First-principles data

| formula | case | theory | remark | ²⁹Si isotropic hyperfine coupling constant [MHz] | anisotropic ²⁹Si hyperfine constant b (A∥ = a + 2b) [MHz] |
|---|---|---|---|---|---|
| Si | complex of interstitial iron and a boron substitutional, charge 0, spin 3/2, about C3v symmetry, nucleus: Si with 4 Si at 2.36 to 2.39 Å and 1 Fe at 2.81 Å, 2.81 Å from the atom with the most spin, mean of 3 alike | hybrid DFT (HSE06) | the isotropic part lacks core polarization | -6.67 | 0.83 |